Calculations on an O atom (bonded to 1 In, 1 Ga and 1 Zn; 2.63 Å from the defect) at an O vacancy holding two H (charge +2; as one H on metal and a hydroxyl; the missing O was bonded to 2 In and 2 Zn; nearest metals In at 2.0 Å, In at 2.2 Å, Zn at 2.2 Å, Zn at 2.3 Å and Ga at 3.4 Å) in low-density non-crystalline InGaZnO4 (mass density 5.24 g/cm³) with r²SCAN (remark: such values missed their lab check; a learned potential made the glass; the sign means little, as η is near 1) yield a quadrupole coupling C_Q of ¹⁷O of 2.60 MHz and a field-gradient asymmetry η of 0.97.